crystal; space group; case; functional; remark; result
(010)-oriented monoclinic Be2 Hg1 Te3 surface; #9; -; r2SCAN+rVV10; -; specific surface energy 0.41 J/m^2
Pt2CuAl; P4/mmm; (112) surface; r2SCAN; -; specific surface energy 1.94 J/m^2
K2PaSbO6; Fm-3m; -; HSE06; -; calculated E_gap 5.02 eV
(211)-oriented orthorhombic Al1 Nb1 Pt1 surface; #74; -; r2SCAN; -; work function 4.56 eV
HgCdSi2As4; Pc; -; r2SCAN; -; "calculated density 5.79 g/cm3; energy above the convex hull of competing phases 19 meV atom⁻¹; cohesive energy Ec 2.91 eV atom⁻¹"
FeSi14H12; P3; -; r2SCAN; -; "calculated density 1.90 g/cm3; energy above the convex hull of competing phases 149 meV atom⁻¹; cohesive energy Ec 3.52 eV atom⁻¹"
BeSiB2As4; I-4; -; HSE06; -; "calculated Eg^dir 1.59 eV; calculated band gap in the presence of spin-orbit coupling 1.34 eV; calculated density 4.64 g/cm3; energy above the convex hull of competing phases 74 meV atom⁻¹"
orthorhombic K2 Pt1 Te2; #71; -; r2SCAN+rVV10; -; "calculated density 5.52 g/cm3; energy above the convex hull of competing phases -48 meV atom⁻¹; cohesive energy Ec 3.51 eV atom⁻¹"
monoclinic Br1 Cd2 P1 S1 Se1 Zn2; #4; -; DD-r2SCANH with spin-orbit coupling; -; offset of the lowest direct gap above the band gap computed with DD-r²SCANH 0.00 eV
Y2Ag2In; P4/mbm; neutral In vacancy; r2SCAN; -; change in total supercell magnetisation on introducing a vacancy 0.00 μB
RbKNb2O6; P4mm; (100) surface; r2SCAN; -; specific surface energy 0.99 J/m^2
YMg7; Cmcm; (130) surface; r2SCAN; -; work function 3.58 eV
Cu6AuO8; Immm; -; r2SCAN; -; "G 28 GPa; modulus of elasticity in tension 80 GPa"
Al2SeS; R3m; interstitial H; the study of a defect (r2SCAN+rVV10, against HSE06's band edges); -; ΔHf of the defect at EF = E_VBM + Eg/2 in its most favorable growth limit 0.86 eV
AlGe2Se6; C222; (112) surface; r2SCAN+rVV10; -; specific surface energy 0.29 J/m^2
(100)-oriented monoclinic Ca2 O8 Si3 surface; #14; -; r2SCAN; -; specific surface energy 0.84 J/m^2
Ir2FeGa; Fm-3m; -; r2SCAN; -; volume 13.7 A^3/atom
tetragonal O6 Pb1 Pt1 Sn1; #102; -; HSE06; -; calculated E_gap 1.95 eV
KCuO2; Cmcm; -; HSE06; -; calculated Eg^dir 3.36 eV
Li2Cu2HgZnSn2S8; P-4; -; r2SCAN; -; enthalpy of formation -0.71 eV atom⁻¹
(110)-oriented cubic Co2 Ga1 Nb1 surface; #225; -; r2SCAN; -; specific surface energy 2.48 J/m^2
monoclinic Ga4 Li2 Mg5 Te12; #7; -; r2SCAN; -; volume 32.2 A^3/atom
orthorhombic C2 N1 Re6; #63; -; r2SCAN; -; calculated E_gap 0.00 eV
orthorhombic Ag1 Ba3 Cu2 F3 S3; #59; -; r2SCAN; -; enthalpy of formation -2.26 eV atom⁻¹
tetragonal As4 Be2 Si1 Sn1; #82; -; r2SCAN; -; enthalpy of formation -0.26 eV atom⁻¹
cubic ordered In0.0625Ga0.9375N; #217; -; HSE06; -; total magnetic moment per atom 0.00 μB per atom
orthorhombic Hf31 O64 Pd1; #35; -; HSE06; -; calculated E_gap 3.53 eV
rhombohedral Ac1 Rb1 S2; #166; -; r2SCAN+rVV10; -; "effective hole mass mh* along the direction of smallest mass 1.99 m0; hole effective mass in the heaviest direction 4.94 m0; abs(Ev↑ − Ev↓) 0.00 eV; energy separation between the highest and second-highest valence bands at the VBM k-point 0.00 eV"
cubic Li1 Ni1 Sb1; #216; -; HSEsol; -; calculated E_gap 0.00 eV
trigonal Al4 As6 Br2 Mg3 S8; #164; -; r2SCAN+rVV10; -; bulk elastic modulus 33 GPa
TlSbO2; Cc; -; r2SCAN+rVV10; -; "G 9 GPa; modulus of elasticity in tension 25 GPa"
(11-2)-oriented monoclinic Fe3 Ga2 surface; #12; -; RPBE; on (11−2), O next to Ga, H to Fe; RPBE dissociative adsorption energy of H2O (adjacent fragments) 0.41 eV